Calculated properties

Task: estimate the HSE06 result for CdZn4SeTe4 (R3m) (+1.2% biaxial strain in the (10-10) plane).
Answer: minimum optical phonon frequency ω_min at the Γ point (imaginary modes negative) 27.91 cm^-1

Task: estimate the PBEsol result for cubic perovskite strontium titanate (+1.12% shear, axes [110] and [001]).
Answer: minimum optical phonon frequency ω_min at the Γ point (imaginary modes negative) -84.15 cm^-1, ⟨ε∞⟩ 6.309 and static refractive index n(0) averaged over directions 2.512
Measurements on unstrained SrTiO3 (Pm-3m) find an electronic permittivity of 6.1 (from refractive index squared). Measurements on unstrained SrTiO3 (cubic, Pm-3m) find a refractive index of 2.41 (298 K).